First-principles data

compound & case & functional & remark & ⁷¹Ga quadrupolar coupling constant C_Q [MHz] \\
\hline
amorphous In-Ga oxide (In:Ga = 1:2) & Ga atom (bonded to 4 O; 2.83 Å from the defect) at interstitial H (charge +1; as a hydroxyl; nearest metals Ga at 2.5 Å, In at 2.6 Å, Ga at 2.7 Å, Ga at 2.8 Å and In at 3.2 Å) & LAK on r²SCAN geometries & such values missed their lab check; a learned potential made the glass & -17.8 \\